| crystal | space group | case | theory | remark | substitution energy E$_{sub}$ [eV] |
|---|---|---|---|---|---|
| TiCrC$_2$ | R$\bar{3}$m, #166 | Fe$_\text{Cr}$ defect, 1 of 7 replaced | DFT (r2SCAN) | doubtful | -0.5 |
| Ga$_6$P$_5$N | Cm, #8 | Cd$_\text{Ga}$ defect (site 2 of 4), 1 of 18 replaced | PET-OMAD-S (machine-learned potential) | - | 0.7 |
| LiNbO$_2$ | P6$_3$/mmc, #194 | F$_\text{O}$ defect, 1 of 16 replaced | DFT (r2SCAN) | - | 1.9 |
| ordered Si$_{2.5}$Ge$_{1.5}$C | Cm, #8 | P$_\text{C}$ defect (site 1 of 2), 1 of 6 replaced | DFT (LDA) | - | -1.8 |
| Ga$_3$AsSb$_2$ | P3m1, #156 | Sn$_\text{Ga}$ defect (next to 1 As and 3 Sb), 1 of 12 replaced | revPBE | doubtful: it includes the strain energy of another functional's geometry | 0.8 |
| Pb$_3$S$_2$Se | I4/mmm, #139 | P$_\text{S}$ defect, 1 of 10 replaced | DFT (PBEsol) | - | 1.8 |
| CaCuP | P63/mmc | Zn substituting for Cu, 1 in 8 | DFT (PBE) | - | 0.6 |
| ordered Zr$_{0.5}$Ti$_{0.5}$PtSi | Pmn2$_1$, #31 | Ga$_\text{Si}$ defect (next to 4 Pt, 3 Ti and 2 Zr), 1 of 8 replaced | DFT (PBEsol) | - | 0.9 |
| half-Heusler ScAuSn | F-43m | As substituting for Sn, 1 in 8 | DFT (PBE) | doubtful: it includes the strain energy of another functional's geometry | 0.6 |
| CdSnAs$_2$ | R$\bar{3}$m, #166 | Zn$_\text{Cd}$ defect, 1 of 7 replaced | DFT (PBEsol) | - | 0.1 |
| AlP | Imm2, #44 | S$_\text{P}$ defect, 1-in-16 doping, with +0.8% equibiaxial strain parallel to (110) | WC | doubtful: it includes the strain energy of another functional's geometry | 0.1 |
| Hf3TiAl2C2 | P3m1 | Nb substituting for Ti, 1 in 4 | DFT (r2SCAN) | - | 0.1 |
| Ir$_2$PtCu$_2$Al$_3$ | Cmm2, #35 | Fe$_\text{Pt}$ defect, 1 of 4 replaced | MACE-MPA-0 (machine-learned potential) | - | 0.6 |
| CoB | Pnma, #62 | Fe$_\text{Co}$ defect, 1 of 16 replaced | DFT (r2SCAN) | doubtful: it includes the strain energy of another functional's geometry | 0.5 |
| TaWS4 | P-3m1 | N substituting for S (site 4 of 4), 1 in 24 | PET-OMat-S (machine-learned potential) | doubtful: it includes the strain energy of another functional's geometry | 1.0 |
| ordered Sn$_{0.5}$Ge$_{0.5}$Te | Cm, #8 | Al$_\text{Sn}$ defect, 1 of 9 replaced | DFT (PBEsol) | doubtful: the cells may differ in a second way, such as a distortion that only some of them made, so their differences needn't come from the stated change | 0.3 |
| HfTaS3Se | P3m1, trigonal | Nb substituting for Hf, 1 of 4 replaced | optB88-vdW | doubtful: it includes the strain energy of another functional's geometry | 1.9 |
| SnPt$_3$S$_6$Se$_2$ | P3m1, #156 | Cl$_\text{Se}$ defect (site 2 of 2), 1 of 6 replaced | DFT (LDA) | doubtful: it includes the strain energy of another functional's geometry | 0.0 |
| Ni$_6$GaSi | P4/mmm, #123 | Pt$_\text{Ni}$ defect (next to 4 Ga and 8 Ni), 1 of 24 replaced | revTPSS | doubtful: it includes the strain energy of another functional's geometry | -0.2 |
| ordered Si$_{0.75}$Ge$_{0.25}$O$_2$ | P1, #1 | Al$_\text{Si}$ defect (site 1 of 3), 1 of 6 replaced | BLYP+D3(BJ) | doubtful: it includes the strain energy of another functional's geometry | 1.5 |
| Zn2SSe | P63mc | Al substituting for Zn (next to 1 S and 3 Se), 1 in 16 | DFT (PBE) | - | 0.9 |
| ordered In$_{0.5}$Ga$_{0.5}$Se$_{0.5}$Te$_{0.5}$ | P3m1, #156 | I$_\text{Te}$ defect (next to 3 Ga), 1 of 8 replaced | DFT (LDA) | doubtful: it includes the strain energy of another functional's geometry | -0.1 |
| 2H-SnS2 | P-3m1 | Sb substituting for Sn, under -1.6% of biaxial strain in the (0001) plane, 1 in 18 | PBE+D3(BJ) | - | 1.1 |
| In6PAs5 | P2 | Si substituting for As (site 3 of 3), 1 in 10 | DFT (PBEsol) | doubtful: it includes the strain energy of another functional's geometry | 1.5 |